DFT results

1. orthorhombic Fe$_3$Ni (space group Immm), at 4 GPa: EAM (force field) V/N 11 Å3/atom
2. antifluorite Cl$_6$K$_2$Re: r2SCAN (remark: not the ground state) max. atomic spin moment m$_s$ 2.487 Bohr magnetons, median optical transition energy 9.159 eV [experimental value: ordered moment = 2.6 μB (for Re, 4.2 K)]
3. monoclinic In$_2$MnS$_2$Se$_2$ (space group C2), spins parallel: LDA magnetic moment 0.7 μB/atom
4. monoclinic As$_3$BiK$_6$Na$_6$ (space group Cm): PBEsol ΔE$_f$ -0.4 eV/atom
5. monoclinic C$_{22}$H$_{14}$N$_2$O$_2$S (space group C2/c), +1.6% biaxial strain in the (100) plane, other dimensions held: r²SCAN+D3(BJ) strain energy 0.358 meV per atom, average in-plane stress (σ$_{xx}$ + σ$_{yy}$)/2 (tensile > 0) 0.346 GPa
6. σ-Ta2Al (space group P42/mnm), +0.5% uniaxial strain along [100]: PBEsol V/N 17 Å3/atom
7. tetragonal NiPt$_2$Zn (space group I4/mmm), spins ferromagnetic: PBEsol spin polarization near E$_F$ -38.62 %, G$_{Hill}$ 80.18 GPa, Young's modulus (Voigt–Reuss–Hill average) 215.0 GPa, c$_{11}$ 310.3 GPa, c$_{12}$ 190.7 GPa, c$_{13}$ 191.8 GPa
8. cubic AlNbO$_6$Sr$_2$ (space group Fm$\bar{3}$m): DD-RSH-CAM calculated direct band gap 5.943 eV
9. GaAl3B2N6 (space group P3m1), at 5 GPa: r2SCAN cell parameter a 2.936 Å, c 14.36 Å, mass density 3.970 g/cm³, average nearest-neighbor distance ⟨d$_{NN}$⟩ 1.715 Å, min. N–1NN distance 1.508 Å, maximum first-shell bond length around nitrogen 1.932 Å
10. tetragonal MgMnSe$_2$ (space group P4/mmm), at 5 GPa: PBEsol (remark: not the ground state) relative volume change -7.262 %
11. rhombohedral C$_3$NV$_6$ (space group R3): MS0 (remark: doubtful: it includes the strain energy of another functional's geometry) ΔE$_f$ -0.6 eV/atom
12. hexagonal TeTi (space group P$\bar{6}$m2): MACE-MPA-0 (machine-learned potential) ΔE$_f$ -0.6 eV/atom